Computed values

| Compound | Case | Method | Remark | Initial-state O 1s binding-energy shift (relative to its element's mean in the defect-free film) [eV] | Initial-state O 1s binding-energy shift (relative to the same atom without the defect) [eV] |
|---|---|---|---|---|---|
| a-InGaZnO4 model prepared by cooling at 270 K/ps | O atom (bonded to 1 Ga and 3 Zn; 2.84 Å from the defect) at interstitial H (charge +1; as a hydroxyl; nearest metals Ga at 2.3 Å, In at 2.5 Å, Ga at 2.5 Å, Zn at 2.6 Å and Ga at 2.7 Å) | r²SCAN | not checked against measurements; a learned potential made the glass; without the cell's charged background, about 0.2 eV higher per unit of positive charge; with the core hole its sign may differ | 0.20 | 0.20 |